Simulation summary

Compound & Space group & Theory & Calculated electronic band gap [eV] & experiment \\
\hline
Ga$_{2}$Te$_{3}$ & Cc, no. 9 & HSE06+D3 & 1.30 & Ga2Te3 (defect zincblende, F-43m): band gap = 1.35 eV \\